Computed values

amorphous In-Ga-Zn oxide (In:Ga:Zn = 4:1:1), In atom (bonded to 6 O at 2.11 to 2.30 Å), defect-free, quenched sample 2 by HSE06 on r²SCAN geometries (remark: such values missed their lab check, which had only other elements; a learned potential made the glass) => ¹¹⁵In NMR quadrupolar coupling parameter C_Q -149 MHz
gaseous InClBr2, name: dibromochloroindium by binary-encounter-Bethe (BEB) theory on Hartree-Fock orbitals with an ωB97M-V threshold (remark: not checked against measurements) => total electron-impact ionization cross section at 100 eV 13.3 Å², total electron-impact ionization cross section at 200 eV 10.4 Å², total electron-impact ionization cross section at 500 eV 6.10 Å², total electron-impact ionization cross section at 1000 eV 3.71 Å²
amorphous Ga-Zn oxide (Ga:Zn = 1:5), Ga atom (neighbours O at 1.80, 1.84, 1.87 and 1.90 Å; nearest metal Zn at 2.69 Å; 2.67 Å from the defect) at an O vacancy holding two H (charge +1; as two H on metals; the missing O was bonded to 2 Ga and 1 Zn; nearest metals Ga at 1.7 Å, Zn at 1.8 Å, Ga at 2.9 Å, Zn at 3.5 Å and Zn at 3.5 Å) by LAK on r²SCAN geometries (remark: a learned potential made the glass; this form is never the stable one in HSE06) => spin-up minus spin-down s-electron count in the atomic PAW sphere -0.002 electrons, p spin population ρ_p inside the atom's PAW sphere -0.003 electrons, d-orbital spin population in the atom's PAW sphere 0.001 electrons
single W atom adsorbed on a suspended 2H-WSe₂ monolayer by rev-vdW-DF2 (remark: the same atoms are lower as another defect; such values missed their lab check) => acceptor ionization energy (0/-1) 1.33 eV, acceptor level (0/-1) below E_c 0.27 eV, position of the 0/-1 defect transition level relative to E_vac -3.98 eV, double acceptor level (-1/-2) above E_v 2.02 eV, double acceptor level (-1/-2) below E_c -0.43 eV, position of the -1/-2 defect transition level relative to E_vac -3.29 eV
SrHfO₃ perovskite with 2 La on Sr sites and 1 strontium vacancy per 8 f.u., min-energy config. found, stress = 0, SG Pm, axes a_pc ≤ b_pc ≤ c_pc by PBEsol (remark: the same calculation in PBEsol on the r2SCAN+rVV10 structure missed its lab check) => optical dielectric constant along the a axis 4.50, high-frequency relative permittivity ε_∞ in the b direction 4.48, ε_∞ (E ∥ c) 4.51
gaseous Mo(OAc)2, name: bis(acetato)molybdenum by binary-encounter-Bethe (BEB) theory on Hartree-Fock orbitals with an ωB97M-V threshold (remark: not checked against measurements; Hartree-Fock's electronic state may differ from DFT's) => electron-impact ionization rate constant (Maxwellian EEDF, T_e = 2 eV) 3.6e-16 m³/s, electron-impact ionization rate constant (Maxwellian EEDF, T_e = 3 eV) 2.7e-15 m³/s, electron-impact ionization rate constant (Maxwellian EEDF, T_e = 5 eV) 1.8e-14 m³/s, electron-impact ionization rate constant (Maxwellian EEDF, T_e = 10 eV) 1.1e-13 m³/s
4H-silicon carbide, Au_C defect, 4H, hexagonal C site, charge state +3 by HSE06 (remark: from a small supercell, whose images affect the defect strongly) => gold–silicon distance for the 3 closest silicon neighbors 2.29 Å, Au–Si stretching force constant for the 3 nearest Si neighbors 12.1 eV/Å², 4th shortest Au–Si interatomic distance 2.31 Å, Au–Si stretching force constant for the 4th nearest Si atom 10.9 eV/Å²
wurtzite AlN alloyed with Hf at 8.33% of the metal sites and C at 8.33% of the non-metal sites, zero external stress, random alloy modelled by one Al₄₄Hf₄C₄N₄₄ SQS by HSE06 => piezoelectrically stiffened longitudinal sound velocity along the c axis 9.59 km/s
reaction Rh(MeCp)(chd)* → Rh(cyclo[C(CH2)CHCHCHCH])(chd)* + H* on Rh(111), chd: 1,3-cyclohexadiene by rev-vdW-DF2 (remark: this method missed its lab check) => intrinsic activation energy of the surface step, from the adsorbed reactant 0.35 eV, transition-state energy relative to the gas-phase reactant -1.00 eV
clean Si(001)-(2×1) surface, gain peak (mostly the antisymmetric Ge-H stretch of GeH3 bonded to Ge) in the infrared difference spectrum (after less before, reacting groups only, field normal to the surface, 20 cm-1 line width) of the step GeH4(g) → GeH3* + H* (at neighbouring atoms of two dimers in one row (bare Ge and bare Ge)), cell area 2.4 nm² by r²SCAN+rVV10 (remark: the product may have lower forms) => harmonic vibrational frequency 2152 1/cm
gaseous CMe2⁺, doublet, cation of: dimethylcarbon by ωB97X-D3(BJ) => zero-point energy correction 2.036 eV
disordered RuO2 layer on Ru(0001), with 3.8 OH per nm² (a model of ruthenium's native oxide), tricarbonyl(trimethylenemethane)ruthenium adsorbed on a full inhibitor layer of acetic acid (bound by AcOH + OH* → C2H3O2* + H2O; 3.8 per nm²), less one molecule per cell,, 1.57 nm² cell by rev-vdW-DF2//r²SCAN+rVV10 (remark: not checked against measurements; its electronic state is in doubt; one patch of a glass that a learned potential made; the reference layer relaxed to a lower form) => molecular ΔE_ads (negative for binding) -0.61 eV
gas-phase reaction Al(CH3)3 + cyclo[OSiH2OSiH2OSiH2OSiH2] → Al(OSiH2OSiH2OSiH2OSiH2CH3)(CH3)2, second reactant: a molecular model of a siloxane ring of four Si; surface modeled: silica by PBE0-D3(BJ)//ωB97X-D3(BJ) (remark: not checked against measurements; the new group bends back onto the metal, which a surface may not allow) => ΔH of reaction at 298 K -124.3 kJ mol⁻¹
gas-phase dissociative ionization e⁻ + GaMe2(O2CH) → GaMe2 + O2CH⁺ (rearranged) + 2 e⁻ by ωB97M-V//ωB97X-D3(BJ) (remark: not checked against measurements) => thermochemical threshold at 0 K 12.56 eV
S on W's site in free-standing monolayer WS2 (2H) under 2% biaxial tension by dielectric-dependent range-separated hybrid r²SCAN (remark: such values missed their lab check) => donor level (+1/0) above E_v 0.32 eV, donor ionization energy (+1/0) 2.10 eV, position of the +1/0 defect transition level relative to E_vac -6.00 eV, acceptor ionization energy (0/-1) 1.79 eV, acceptor level (0/-1) below E_c 0.63 eV, position of the 0/-1 defect transition level relative to E_vac -4.53 eV
gas-phase dissociative ionization e⁻ + WCl5(PMe3) → WCl4(PMe3)⁺ + Cl + 2 e⁻ by B2GP-PLYP-D3(BJ)//ωB97X-D3(BJ) (remark: not checked against measurements) => thermochemical threshold at 0 K 10.03 eV
an O vacancy with added H near the interface of amorphous SiO2 on amorphous InGaZnO4, 0.3 Å into the amorphous SiO2 from interface 1 by HISS (remark: one site in one model; not checked against measurements) => binding energy with respect to atomic H (positive = exothermic binding), q = +1 → +1 3.95 eV, H binding energy with E_F at the conduction band edge of a-InGaZnO₄ (free-atom reference, positive = bound) 3.41 eV
Li and Ga co-doped wurtzite ZnO (4.17% and 4.17% of cation sites, respectively), zero external stress, random alloy modelled by one Zn₄₄Li₂Ga₂O₄₈ SQS by LDA (remark: not checked against measurements) => electromechanical coupling coefficient k_t² 7.8 %
gas-phase dissociation Se(SiMe3)⁻ → Se⁻ + SiMe3 by ωB97M-V//ωB97X-D3(BJ) (remark: not checked against measurements) => reaction energy for dissociation at 0 K 3.91 eV
aqueous-phase ligand exchange between [Zr(OH)₄(H₂O)₂] and H₃PO₄ yielding [Zr(HPO₄)(OH)₂(H₂O)₃] + H₂O, ligand, in any protonation state: phosphate by ωB97M-V/SMD//B3LYP-D4 with 12 explicit outer waters (remark: not checked against measurements, and ωB97M-V/SMD's mean absolute error on binding constants is 1.8 log units) => logarithm of the equilibrium constant (log_10 K) at 25 °C 9.4, standard Gibbs free energy of reaction at 25 °C -53.8 kJ mol⁻¹
carbon at the coincidence-lattice interface of molybdenum (110) with the oxygen-terminated (0001) face of α-quartz SiO₂, Γ = 1/1.19 atoms/nm², 17:6 interface supercell, twisted by 4.7°, SiO₂ lattice strained -0.9% and -4.3% by RPBE (remark: not checked against measurements; an idealized interface, with no sites tried inside the SiO2; the partner has distorted) => minimum segregation energy over all sites, relative to an interstitial site in bulk Mo (negative if bound) -1.51 eV
a-In–Ga–Zn–O with cation ratio In:Ga:Zn = 5:1:3, O atom (neighbours Ga at 1.86 Å (which has 4 O), Zn at 1.99 Å (4 O), In at 2.20 Å (6 O), In at 2.22 Å (5 O); 3.96 Å from the defect) at an O vacancy holding one H (charge +1; as H on metal; the missing O was bonded to 3 In and 1 Zn; nearest metals In at 2.0 Å, In at 2.2 Å, Zn at 2.2 Å, In at 2.7 Å and In at 3.5 Å) by LAK ΔSCF on r²SCAN geometries (remark: not checked against measurements; a learned potential made the glass; without the cell's charged background, about 0.2 eV higher per unit of positive charge) => O 1s core-level binding energy shift relative to the O average in the defect-free film 0.57 eV
atomic O adsorbed on hydroxylated monoclinic HfO2(-111), with 2.3 terminal OH and 2.3 bridging OH per nm², surface concentration 0.76E14 cm-2 by RPA@PBEsol//r²SCAN+rVV10 (remark: not checked against measurements) => E_slab+ads − E_slab − E_ads,free -2.17 eV
CH₃C(C)NC* → CH₂C(C)NC* + H* on Co/Si-terminated CoSi(100) by rev-vdW-DF2 (remark: not checked against measurements) => ΔE_rxn (species adsorbed separately) 0.30 eV
baddeleyite (zirconium dioxide), Nᵢ defect, charge -2, spin 1/2, about C1 symmetry, nucleus: O with 4 Zr at 2.11 to 2.27 Å, 2.67 Å from the atom with the most spin by r²SCAN on HSE06 geometries (remark: this charge is never the stable one) => C_Q(¹⁷O) -0.89 MHz, local spin population from Voronoi analysis 0.014 electrons
the gas-phase reaction IrCp(CO)(thf) → IrCp(CO) + THF, thf: tetrahydrofuran by r²SCAN-D4//PBE0-D3(BJ) (remark: not checked against measurements; a ground state's spin is unsure) => bond dissociation enthalpy (BDE) at 298 K 94.2 kJ mol⁻¹
amorphous organosilicate dielectric (SiCOH) containing one -CH3 group per silicon atom (simulated as Si₂₂C₂₂O₃₃H₆₆), reaction Si-CH3 + HCl → Si-Cl + CH4 of one molecule with one Si-CH3 bond, prior to cleavage of a single 1.84 Å Si–C bond chosen for a low-lying transition state, molecule next to it, target Si bearing 3 O and 1 C, departing C bearing 3 H and 1 Si at 111°, 111° and 112° to that bond by r²SCAN+rVV10 (remark: the glass is a bond-switching model) => Si–C distance (attacked atom to leaving atom) 1.83 Å, distance between the attacked Si and the Cl of the molecule 3.79 Å, distance between the Cl of the molecule and the transferred H 1.31 Å, distance of the transferred hydrogen atom from the leaving carbon atom 3.26 Å
gaseous P(SiH3), name: (silyl)phosphorus by ωB97X-D3(BJ) => P-Si internuclear distance 2.236 Å
a-In–Ga–Zn–O with cation ratio In:Ga:Zn = 1:1:4, H atom (of a hydroxyl; nearest O at 0.979 and 1.88 Å; its O has Ga at 1.99 Å (which has 5 O), Zn at 2.01 Å (4 O), Zn at 2.18 Å (5 O)) at interstitial H (charge +1; as a hydroxyl; nearest metals Zn at 2.4 Å, Ga at 2.5 Å, Zn at 2.7 Å, Zn at 2.7 Å and Zn at 2.7 Å) by HSE06 on r²SCAN geometries (remark: such values missed their lab check, which had only other elements; a learned potential made the glass; includes a lasting rearrangement of the glass) => ²H NMR quadrupolar coupling parameter C_Q 0.252 MHz, η (EFG) 0.01
pristine platinum (111) surface, one impact of a neutral 14.3 eV Xe atom, target at 0 K, bombarded at 45° to the normal, line of incidence 0.97 and 1.34 Å from two Pt atoms in the top surface plane, when the incident particle experiences the largest force by r²SCAN molecular dynamics (remark: one trajectory, not a mean) => force experienced by the projectile 22.4 eV/Å, projectile distance to the closest platinum atom 2.00 Å, depth of the incident particle beneath the highest host atom (negative when above) -1.57 Å, projectile KE 6.00 eV
amorphous Ti₄₂C₁₇N₄₁ with one added Cu atom, optimized from starting points in the largest free-volume pockets, avg. over sites by RPBE on r²SCAN geometries (remark: not checked against measurements; a learned potential made the glass) => formation energy with μ_Cu = E(bulk Cu) 0.82 eV
the gas-phase dissociative ionization e⁻ + RhMe2 → RhMe + CH3⁺ + 2 e⁻ by PBE0-D3(BJ)//ωB97X-D3(BJ) (remark: not checked against measurements; a ground state's spin is unsure) => thermochemical threshold at 0 K 12.31 eV